RPBE at r2SCAN's lattice gives a Mn substitutional on Ga neighboring a Mg substitutional on Ga in gallium mononitride (charge -1, Cs symmetry, local vibrational mode: the 3rd highest of 4, in a phonon gap) (remark: its lab check passed, but had no case like this) a harmonic wavenumber of 356 cm-1.
PBEsol ΔSCF on r2SCAN+rVV10 geometries gives an F atom (bonded to C, and to Hf of the surface) of intact adsorbed CH2F2 on OH-terminated amorphous HfO₂ (6.7 OH nm⁻²) (coverage 0.84 per nm²) (remark: not checked against measurements; one small patch, and a learned potential made the glass) a core-level F 1s binding-energy shift (relative to F bonded to C in gaseous CH2F2) of -1.17 eV.
DD-r2SCAN predicts that a Cr substitutional on La in A-lanthanum sesquioxide (net spin 3 μB at charge 0 and 4 μB at charge -1) (remark: one vibration describes it poorly; such values missed their lab check) has a Huang Rhys factor (charge 0, from the geometry of charge -1) of 46, an effective phonon energy (charge 0, along the 0/-1 configuration coordinate) of 37 meV, a Huang Rhys factor (charge -1, from the geometry of charge 0) of 73, an effective phonon energy (charge -1, along the 0/-1 configuration coordinate) of 24 meV and an emission width at 0 K (electron capture at charge 0) of 0.41 eV.
ωB97M-V with measured sublimation enthalpies gives the reaction MoBr₄(g) + 3/2 H₂(g) → Mo(s) + 1/2 Br₂(g) + 3 HBr(g) (remark: this method missed its lab check) a reaction enthalpy at 298 K of 0.21 eV.
r2SCAN on HSE06 geometries gives a La substitutional on Zr neighboring a Cl substitutional on O in baddeleyite (zirconium(IV) oxide) (charge -1, spin 1/2, on the O site with 3 Zr at a mean 2.09 Å, about C1 symmetry, nucleus: Zr with 7 O at 2.05 to 2.28 Å, 5.57 Å from the atom with the most spin) (remark: hardly checked against measurements for such a metal; much of the isotropic part may be the PAW potential's error; the isotropic part is numerically unsure by about 3 MHz; the orbital term is left out, and may be large; the isotropic part lacks core polarization; in a test radical the isotropic part was over 25% off the all-electron value) an isotropic ⁹¹Zr hyperfine coupling a of -4.42 MHz.
harmonic transition-state theory on r2SCAN+rVV10//rev-vdW-DF2 gives the reaction CH3C(O)CHC(CH2)O* → CH2C(O)CHC(CH2)O* + H* on Rh(100) (remark: the same calculation in rev-vdW-DF2 missed its lab check on barriers) a log10 of the forward rate constant in s⁻¹ (200 °C) of 12.0, a log10 of the forward rate constant in s⁻¹ (300 °C) of 12.2, a log10 of the forward rate constant in s⁻¹ (400 °C) of 12.3 and a log10 of the backward rate constant in s⁻¹ (300 °C, per site at unit coverages) of 6.2.
r²SCAN gives Ag on Zn's site next to Si on Zn's site in wurtzite ZnO [P63mc] (in its lowest form at each charge) (remark: one charge would lose its carrier to a band; not checked against measurements) a transition level above valence band (+2/+1) of -0.20 eV, a pressure coefficient of the transition level's height above the valence band (+2/+1) of -11 meV/GPa and a pressure coefficient of the transition level's depth below the conduction band (+2/+1) of 21 meV/GPa.
r2SCAN+rVV10 gives the reaction O-H* + WF6 → O-WF5* + HF (first ligand exchange) on AlN(101̄0) surface terminated by one OH per top-layer Al and one H per top-layer N (0.93 nm² cell) (remark: other bonds change too) a zero-point correction to the activation barrier (from the adsorbed state) of -0.03 eV and a zero-point correction to the adsorption energy before reaction of 0.04 eV.
r²SCAN gives substitutional Si at the Σ5(210)[001] symmetric tilt grain boundary in fcc Cu (one Si atom per 0.14 nm² of boundary, pulled along its normal at 0 K with the lateral lattice held, 30-site bicrystal 3.6 Å across at its narrowest with boundaries 12 Å apart, strain counted from the clean bicrystal's length, tension positive) a normal stress (at 14.25% strain) of 17.4 GPa and a normal stress (at 18% strain) of 12.8 GPa.
rev-vdW-DF2 gives loss of one H atom from adsorbed COH to the surface, forming CO* and H*, on Al-terminated NiAl(100) (remark: not checked against measurements) a reaction energy (each species adsorbed separately) of -1.31 eV.
DD-PBE0 gives interstitial O at the Σ3 (112)[1-10] symmetric tilt grain boundary in diamond-cubic Si (charge 0, one solute atom per 1.45 nm²) (remark: not checked against measurements) a segregation energy from an interstitial site in bulk Si (negative if bound) (most stable site) of -0.76 eV.
r²SCAN gives a Li substitutional on Al in zinc-blende aluminum monophosphide [F4̄3m] a Bader charge of the Li atom (defect charge -2) of 0.85 e.
HSE06 on r2SCAN geometries gives an O atom (bonded to 2 In and 1 Ga; 2.52 Å from the defect) at an O vacancy holding one H (charge -1; as H on metal; the missing O was bonded to 3 In and 1 Ga; nearest metals Ga at 1.9 Å, In at 2.4 Å, In at 2.6 Å, In at 2.7 Å and In at 3.1 Å) in non-crystalline In-Ga oxide of metal composition In:Ga = 1:1 (remark: such values missed their lab check; a learned potential made the glass; it may ionize in a larger cell; metals trap two of the electrons, and in HSE06 such forms are almost never as stable as charge +1; includes a lasting rearrangement of the glass) a quadrupole coupling C_Q of ¹⁷O of 4.47 MHz.
r2SCAN+rVV10 predicts that the dimerized Ge(100)-(2×1) surface with one H per dimer atom, after 3.1 O/nm² are adsorbed (1.28 nm² cell) (remark: a rebuilt layer, which a real surface needn't reach) has a mean Bader charge (added O bonded to 1 Ge and 1 H) of -1.21 e, a mean O-H bond length (added O bonded to 1 Ge and 1 H) of 0.966 Å and a mean O-Ge bond length (added O bonded to 1 Ge and 1 H) of 1.792 Å.
r2SCAN ΔSCF gives an Y substitutional on Zr neighboring an Al substitutional on Zr in ordered Hf₀.₅Zr₀.₅O₂ [Pc] (polar orthorhombic phase, Hf and Zr in alternate (001) planes, charge 0, atom: Al with 6 O at 1.84 to 2.17 Å, part of the defect) (remark: such values missed their lab check, which had only other elements) a core-level Al 2p binding-energy shift (relative to Al on Hf's site at charge -1) of 0.29 eV, an initial-state part of the Al 2p shift (relative to Al on Hf's site at charge -1) of 0.20 eV and a final-state (screening) part of the Al 2p shift (relative to Al on Hf's site at charge -1) of 0.09 eV.
HSE06 on r2SCAN geometries gives an O atom (bonded to 2 Ga and 1 Zn; 3.32 Å from the defect) at interstitial H (charge -1; as H on metal; nearest metals Ga at 1.6 Å, Ga at 2.5 Å, Zn at 2.6 Å, Ga at 2.9 Å and Ga at 3.1 Å) in non-crystalline Ga-Zn oxide of metal composition Ga:Zn = 2:1 (remark: such values missed their lab check; a learned potential made the glass; usually not the lowest form at this charge) a quadrupole coupling C_Q of ¹⁷O of 5.71 MHz.
binary-encounter-Bethe (BEB) theory on Hartree-Fock orbitals with an ωB97M-V threshold predicts that gaseous SiCl3(hfac) (name: trichloro(hexafluoroacetylacetonato)silane) (remark: this method missed its lab check) has a peak total electron-impact ionization cross section of 24.9 Å².
transition-state theory with Eckart tunneling on PBE0-D3(BJ)//ωB97X-D3(BJ) predicts that the protonolysis reaction SiCl₃I(g) + HI(g) → SiCl₂I₂(g) + HCl(g) (remark: the same calculation in ωB97M-V missed its lab check on rates) has a log10 of the rate constant in cm³ molecule⁻¹ s⁻¹ (100 °C, high-pressure limit) of -35.2, a log10 of the rate constant in cm³ molecule⁻¹ s⁻¹ (200 °C, high-pressure limit) of -30.5, a log10 of the rate constant in cm³ molecule⁻¹ s⁻¹ (300 °C, high-pressure limit) of -27.5 and a log10 of the rate constant in cm³ molecule⁻¹ s⁻¹ (400 °C, high-pressure limit) of -25.3.
HSE06 ΔSCF on r2SCAN+rVV10 geometries predicts that a C atom (bonded to H, 2 C and Mg; one of 2 alike) of intact adsorbed Mg(EtCp)2 on surface-hydroxylated (0001) α-Al₂O₃ (areal density of bridging OH = 15.3 nm⁻²) (coverage 0.73 per nm²) (remark: not checked against measurements; partly dissociated, with a bond stretched by over 18%) has a core-level C 1s binding-energy shift (relative to C bonded to H, 2 C and Mg in gaseous Mg(EtCp)2, C-C 1.42 Å, C-Mg 2.32 Å) of -3.22 eV.
r²SCAN gives an In atom (with a share of the trapped electrons; neighbours O at 2.12, 2.14, 2.16 and 2.45 Å; nearest metal Zn at 2.75 Å; 3.15 Å from the defect) at interstitial H (charge -1; as a hydroxyl; nearest metals Zn at 2.4 Å, Zn at 2.4 Å, Ga at 2.8 Å, In at 2.9 Å and Ga at 3.0 Å) in non-crystalline In–Ga–Zn oxide with [In]:[Ga]:[Zn] = 2:1:1 (remark: not checked against measurements; a learned potential made the glass; it may ionize in a larger cell; metals trap two of the electrons, and in HSE06 such forms are almost never as stable as charge +1; without the cell's charged background, about 0.2 eV higher per unit of positive charge; with the core hole its sign may differ) an initial-state In 1s binding-energy shift (relative to its element's mean in the defect-free film) of 0.29 eV and an initial-state In 1s binding-energy shift (relative to the same atom without the defect) of 0.32 eV.
ωB97M-V/SMD//B3LYP-D4 predicts that the aqueous cleavage of the Ti-O bond of Ti(OSiH3)2(OH)-OSiH3 (a cluster model of a silicate of Ti) by OH⁻ (3 further explicit waters, etchant at 1 mol/L, hydrolysis) (remark: this method missed its lab check; the metal has fewer neighbors than in many solids, so may react far more easily than its film; the metal may hold too few waters; ωB97M-V's barriers on metals are below measured ones; forms with a further bridge, which can be much lower, were left out) has a Gibbs energy barrier at 25 °C (largest rise from the reactants or any minimum reached first) of 30.0 kJ/mol and a log10 of the Eyring rate per bond in s⁻¹ (25 °C, 1 mol/L of etchant) of 7.5.
HISS gives H at an interstitial site neighboring a N substitutional on O in monoclinic gallium sesquioxide (on the O site with 3 Ga neighbours at a mean 1.87 Å, net spin 1 μB at charge +1 and 0 μB at charge 0, in a metastable form at charge +1) (remark: one charge is never the lowest (negative U)) a mass-weighted displacement ΔQ between the charge states (+1/0) of 3.65 amu^½ Å and a largest displacement of an atom between the charge states (+1/0) of 0.26 Å.
transition-state theory with Eckart tunneling on ωB97M-V//ωB97X-D3(BJ) gives the gas-phase protolysis Hf(CH3O)3(NH2) + NH3 → Hf(CH3O)2(NH2)2 + CH3OH (remark: this method missed its lab check on rates) a log10 of the rate constant in cm³ molecule⁻¹ s⁻¹ (100 °C, high-pressure limit) of -18.9, a log10 of the rate constant in cm³ molecule⁻¹ s⁻¹ (200 °C, high-pressure limit) of -17.6, a log10 of the rate constant in cm³ molecule⁻¹ s⁻¹ (300 °C, high-pressure limit) of -16.9 and a log10 of the rate constant in cm³ molecule⁻¹ s⁻¹ (400 °C, high-pressure limit) of -16.4.
TASK gives an Al vacancy near the interface of SiO2 on the polar faces of Al0.25Ga0.75N (1.4 Å into the Al0.25Ga0.75N from interface 2, the N face, (000-1), of Al0.25Ga0.75N against SiO2, at a site bonded to 4 N) (remark: one site in one model; a metastable level in HSE06; the defect moves or rebonds away from this site; includes a wider rearrangement of the stack; the same calculation in HSE06 missed its lab check) a transition level above valence band of Al0.25Ga0.75N (+1/-1) of 1.14 eV.
CCSD(T)//ωB97X-D3(BJ) gives the gas-phase dissociative electron attachment e⁻ + GeCl2(NEtMe) → GeCl(NEtMe) + Cl⁻ (remark: not checked against measurements) a thermochemical threshold energy at 0 K of -1.63 eV.
DD-r2SCAN predicts that Na at an interstitial site neighboring a Hf substitutional on Si in quartz (silicon(IV) oxide) [P3₂21] (net spin 1 μB at charge 0 and 0 μB at charge -1) (remark: one charge is never the lowest (negative U); such values missed their lab check) has a relaxation energy (charge 0, from the geometry of charge -1) of 3.49 eV and a relaxation energy (charge -1, from the geometry of charge 0) of 2.87 eV.
r2SCAN on HSE06 geometries predicts that a Mg vacancy neighboring a Sc substitutional on Mg in magnesium monoxide (charge +1, spin 1, about C2v symmetry, nucleus: O with 6 Mg at 2.07 to 2.13 Å, 2.95 Å from the atom with the most spin, mean of 2 alike) (remark: HSE06, which gave the structure, may spread the hole too far; in a test radical the isotropic part was over 25% off the all-electron value) has an isotropic ¹⁷O hyperfine coupling a of -2.04 MHz and an axial ¹⁷O hyperfine coupling b (A∥ = a + 2b) of -3.16 MHz.
r²SCAN gives Re migration by the vacancy mechanism in RhAl [Pm-3m] (on Al's site, paired with a vacancy of Al) (remark: this method missed its lab check) an activation energy of diffusion at a fixed vacancy concentration of 3.41 eV.
DD-RSH-CAM gives interstitial Ru in Mg3CdTe4 [P-43m] (an ordered alloy) (remark: a lower state may be missing; spin-orbit coupling matters here, and is left out; less sure for a partly filled d or f shell; this method missed its lab check) a transition level above valence band (+1/0) of 2.13 eV and a transition level below conduction band (+1/0) of 1.22 eV.
ωB97M-V/SMD//B3LYP-D4 predicts that the aqueous cleavage of the Si-N bond of SiF3-NH2 (a cluster model of silicon nitride) by H3PO4 (3 further explicit waters, etchant at 1 mol/L, associative path) (remark: this method missed its lab check) has a Gibbs energy of the first intermediate relative to the separated reactants (adduct, 25 °C) of 15.1 kJ/mol.
r²SCAN predicts that an O atom (bonded to 4 In; 3.77 Å from the defect) at an O vacancy holding one H (charge -1; as H on metal; the missing O was bonded to 3 In and 1 Ga; nearest metals Ga at 1.6 Å, In at 1.8 Å, In at 2.3 Å, In at 2.7 Å and In at 3.4 Å) in non-crystalline In–Ga–Zn oxide with [In]:[Ga]:[Zn] = 3:1:1 (remark: not checked against measurements; a learned potential made the glass; metals trap two of the electrons, and in HSE06 such forms are almost never as stable as charge +1; without the cell's charged background, about 0.2 eV higher per unit of positive charge; with the core hole its sign may differ) has an initial-state O 1s binding-energy shift (relative to its element's mean in the defect-free film) of -0.31 eV and an initial-state O 1s binding-energy shift (relative to the same atom without the defect) of -0.13 eV.
optB86b-vdW on r2SCAN geometries gives vacancy-assisted Cr migration in rhodium monosilicide [Pnma] (on Rh's site, paired with a vacancy of Rh, axes b < a < c) (remark: not checked against measurements) a solute-vacancy binding energy (positive if they attract) of 0.15 eV.